{"compound": "5-layer stack of BN in Ab Ca Ab Ca Ab stacking", "system": "stacking listed bottom to top, anions in uppercase", "method": "rev-vdW-DF2", "remark": "not checked against measurements; this method probably binds layers somewhat too strongly", "interlayer E_bind (per interface) [meV/Å²]": 21.33}